Simulation summary

Zn3MgCa3 (P21/m, No. 11) by r²SCAN → ρλ along the worst axis 26.4 ×10⁻¹⁶ Ω m²
Cr2NiPd8 (C2/m) by r²SCAN → ρλ along the worst axis 22.5 ×10⁻¹⁶ Ω m²
Cu6Zn8Ge (R-3) by r²SCAN → ρλ along the worst axis 15.5 ×10⁻¹⁶ Ω m²
Zn2CuTi5 (I4/mmm, No. 139) by r²SCAN → ρλ along the worst axis 86.2 ×10⁻¹⁶ Ω m²
AuTi2Si2 (P4/mbm, No. 127) by r²SCAN → ρλ along the worst axis 24.3 ×10⁻¹⁶ Ω m²
Bi2PdRhSr (P21/m, No. 11) by r2SCAN+rVV10 → ρλ along the worst axis 96.3 ×10⁻¹⁶ Ω m²
Hf4TiCu (P4/mmm) by r²SCAN → ρλ along the worst axis 21.0 ×10⁻¹⁶ Ω m²
Co2Sc3 (P-3m1, No. 164) by r²SCAN → ρλ along the worst axis 23.1 ×10⁻¹⁶ Ω m²
Al2Pt3Ni3 (Pmmm, No. 47) by r²SCAN → ρλ along the worst axis 14.8 ×10⁻¹⁶ Ω m², current spin polarization 3 %
Zr2Mg7 (P-31m, No. 162) by r²SCAN → ρλ along the worst axis 31.8 ×10⁻¹⁶ Ω m², current spin polarization -17 %
Ti3Hf2ScN6 (C2/m, No. 12) by r²SCAN → ρλ along the worst axis 11.0 ×10⁻¹⁶ Ω m²
Ag4SrP2 (R-3m, No. 166) by r²SCAN → ρλ along the worst axis 188 ×10⁻¹⁶ Ω m²
Pt6CoV2 (Fmmm, No. 69) by r²SCAN → ρλ along the worst axis 25.7 ×10⁻¹⁶ Ω m²
Ti8N5 (P-4m2, No. 115) by r²SCAN → ρλ along the worst axis 20.7 ×10⁻¹⁶ Ω m²
Al3Mo2Sc4C3 (C2/c, No. 15) by r²SCAN → ρλ along the worst axis 71.5 ×10⁻¹⁶ Ω m²
Ba3RhZn2 (Pnma) by r²SCAN → ρλ along the worst axis 58.6 ×10⁻¹⁶ Ω m²
Hf2CoGe (Amm2) by r²SCAN → ρλ along the worst axis 36.7 ×10⁻¹⁶ Ω m²
Zr4CNS2 (P-3m1, No. 164) by r²SCAN → ρλ along the worst axis 31.8 ×10⁻¹⁶ Ω m²
ZnPtRh2 (I-4m2, No. 119) by r²SCAN → ρλ along the worst axis 22.0 ×10⁻¹⁶ Ω m²
Zn4Ir4La3 (Immm, No. 71) by r²SCAN → ρλ along the worst axis 41.8 ×10⁻¹⁶ Ω m²
AlAuCu2 (Pmmn, No. 59) by r²SCAN → ρλ along the worst axis 11.2 ×10⁻¹⁶ Ω m²
Ta2ZrN4 (Cmcm, No. 63) by r²SCAN → ρλ along the worst axis 22.3 ×10⁻¹⁶ Ω m²
GaSc2C (C2/c, No. 15) by r²SCAN → ρλ along the worst axis 216 ×10⁻¹⁶ Ω m²
Ag2Au3Zn4 (C2/m) by r²SCAN → ρλ along the worst axis 11.4 ×10⁻¹⁶ Ω m²